First-principles data

formula, case, theory, remark, result
a free-standing (100) film of 8 cation layers cut from tetragonal (P42/nmc) ZrO2, "indexed on a 3.6 × 3.6 × 5.2 Å cell, with 5 H2O taken up on each face per 37 Å² cell", r2SCAN+rVV10, this method missed its lab check, "surface energy per unit area (mean of both faces, relative to the crystal and free H2O at 0 K) -0.79 J m-2"
M-phase (P21/c) Hf0.5Zr0.5O2 (100) film with 6 layers of metal ions and vacuum on both sides, "Hf/Zr alternating plane by plane, εxx = εyy = +3%, unpassivated", one-shot HSE06 on r2SCAN+rVV10 orbitals and geometries, not checked against measurements, "surface energy per unit area (mean of both faces, relative to the equally strained crystal) 1.60 J m-2; energy difference ΔE relative to the undeformed monoclinic (P21/c) bulk crystal 561.7 meV per cation; energy of the equally strained parent crystal relative to the unstrained bulk monoclinic (P21/c) phase 76.8 meV per cation"
M-phase (P21/c) HfO2 (001) film with 6 layers of metal ions and vacuum on both sides, "26 Å² surface cell, 2 O swapped for NH on each of the top and bottom faces", r2SCAN+rVV10, not checked against measurements, "surface energy per unit area (mean of both faces, relative to the crystal and free NH3 and H2O at 0 K) 3.27 J m-2; excess energy over the bulk monoclinic (P21/c) polymorph and free NH3 and H2O molecules at 0 K 896.8 meV per cation; reaction energy ΔE per replacement of O with NH on the pristine film, consuming NH3 and releasing H2O (negative if favourable) 1.018 eV"